Simulation summary

| crystal | case | method | remark | result |
|---|---|---|---|---|
| OH-terminated α-cristobalite SiO₂(101) with 4.9 OH nm⁻² as single silanols | reaction In-O-H* + AlMe3 → In-O-AlMe2* + CH4 (next cycle's ligand exchange; following O-H* + InMe3 → O-InMe2* + CH4 and then O-InMe2* + H2O → O-InMe(OH)* + CH4 and then O-InMe(OH)* + H2O → O-In(OH)2* + CH4; the grafted In is bonded to one O and one OH of the surface), simulation cell of area 1.63 nm² | r2SCAN+rVV10 | not checked against measurements; the starting surface has a lower form | initial-state adsorption energy ΔE_ads (negative if energetically favourable) -1.93 eV; energy of reaction ΔEr (reactants and products both separated) -2.27 eV; ΔE (separated reactants → adsorbed products, before desorption) -2.49 eV; desorption energy of the gaseous byproduct 0.22 eV |
| β-Si3N4(0001) with 6.0 NH2 and 6.0 NH per nm² | reaction N-WF3(NH2)2* + NH3 → N-WF2(NH2)3* + HF (co-reactant's ligand exchange; following N-H* + WF6 → N-WF5* + HF and then N-WF5* + NH3 → N-WF4(NH2)* + HF and then N-WF4(NH2)* + NH3 → N-WF3(NH2)2* + HF; the grafted W is bonded to one N of the surface; one surface proton has also moved), 1.50 nm² cell | r2SCAN+rVV10 | not checked against measurements; includes a rearrangement of the surface; other bonds change too | initial-state adsorption energy ΔE_ads (negative if energetically favourable) -0.60 eV |